First-principles data

| crystal | space group | case | theory | result | experiment |
|---|---|---|---|---|---|
| PdNi3Si4 | Pm | -1.2% uniaxial strain along [001] | WC | density of states within about 0.2 eV of the Fermi level 0.249 states/eV per atom | - |
| ordered PdGe0.5Si0.5 | P21/m, no. 11 | +1.5% uniaxial strain along [010] | RPBE | density of states within about 0.2 eV of the Fermi level 0.275 states/eV per atom | - |
| MnFePd3Ni3 | Pmmm, no. 47 | +1.6% uniaxial strain along [010] | PBEsol | density of states within about 0.2 eV of the Fermi level 0.683 states/eV per atom; spin polarisation near the Fermi level -39.02 %; largest spin moment on one atom 3.655 μB; energy relative to the unstrained cell 1.673 meV/atom; uniaxial stress, positive in tension 2.717 GPa | - |
| shandite-type Ni3Sn2S2 | - | +2% biaxial strain in the (11-20) plane | vdW-DF2 | density of states within about 0.2 eV of the Fermi level 0.458 states/eV per atom; energy relative to the unstrained cell 3.096 meV/atom; mean in-plane stress, positive in tension 1.204 GPa | - |
| NiAg2Al3 | P4/mmm, no. 123 | +1.5% biaxial strain in the (001) plane | WC | density of states within about 0.2 eV of the Fermi level 0.260 states/eV per atom | - |
| L10 titanium monoaluminide | - | - | LDA | density of states within about 0.2 eV of the Fermi level 0.877 states/eV per atom; mean Fermi velocity 3.794 10⁵ m/s; shear modulus (Hill average) 72.68 GPa; Young's modulus (Hill average) 183.3 GPa; elastic constant C11 212.3 GPa; elastic constant C12 73.29 GPa | TiAl (γ, P4/mmm): shear modulus 75.7 GPa (298 K), Young's modulus 185 GPa (298 K) |
| MnFeCoAl | F-43m | - | PBE | density of states within about 0.2 eV of the Fermi level 0.982 states/eV per atom; mean Fermi velocity 0.980 10⁵ m/s; spin polarisation near the Fermi level 96.52 %; largest spin moment on one atom 2.301 μB | - |
| NbMoN2 | P-3m1 | - | LDA | density of states within about 0.2 eV of the Fermi level 0.394 states/eV per atom; mean Fermi velocity 6.087 10⁵ m/s | - |